(001)-oriented polar orthorhombic Hf0.5Zr0.5O2 (space group Pca2_1) between short-circuited (110)-oriented niobium electrodes, 8 cation planes thick, ordered alloy, bcc Nb strained to fit the film, abrupt single-domain model, polarization counted from cubic fluorite, polarized from bottom to top, with one O moved from the film's outermost layer into the electrode at the bottom interface, one per 79 Å², neutral cell by r2SCAN+rVV10 (remark: not checked against measurements) => relaxed vacancy–Zr nearest-neighbor distance 1.95 Å, relaxed vacancy–O nearest-neighbor distance 2.55 Å, relaxed vacancy–Nb nearest-neighbor distance 2.04 Å, optimised nearest-neighbour separation of the displaced oxygen from niobium 2.10 Å